Compound; Symmetry; System; Theory; Remark; Result
ordered Hf₀.₇₅Ti₀.₂₅SSe; P3̄m1; -; SCAN+rVV10; -; calculated energy of the lowest unoccupied state relative to the highest occupied state 0.126 eV
Mg2ZrTi; -; (110) film, about 8 Å thick, with Li for the outermost Mg; DFT (r2SCAN); doubtful: the cells may be in different spin or electronic states, so their differences needn't come from the stated change; density of electronic states g(E) within roughly 0.2 eV on either side of the Fermi level 0.848 states/eV per atom
CaRuP; -; (100) slab, ~12 Å thick, indexed on the ordered crystal's axes, outermost Ca replaced by La; DFT (r2SCAN); -; density of electronic states g(E) within roughly 0.2 eV on either side of the Fermi level 0.506 states/eV per atom
Li2BaSrBi2; P-3m1; -; DFT (LDA); doubtful: it includes the strain energy of another functional's geometry; formation enthalpy -1.0 eV/atom
LaCoNiP2; I-4m2; (100) surface, 7.6 Å film; hybrid DFT (HSE06); -; "density of electronic states g(E) within roughly 0.2 eV on either side of the Fermi level 0.235 states/eV per atom; spin polarisation in the vicinity of the Fermi level 47.08 %; largest atomic spin magnetic moment 1.704 μB"
ordered Cs₀.₅K₀.₃₇₅Rb₀.₁₂₅CdSb₀.₅As₀.₅; P1; -; MACE-MPA-0 (machine-learned potential); -; formation enthalpy -0.4 eV/atom
Sc4Pt2CuZn; R-3m; (11-20) surface, 11.5 Å film; DFT-PBEsol; -; electron work function 3.7 eV
Hf₃Ti₃Ge₂Si; P31m; Hf_Ti⁰, 27-atom supercell, elemental reference states; r2SCAN+SOC; doubtful: it includes the strain energy of another functional's geometry; defect formation energy 0.4 eV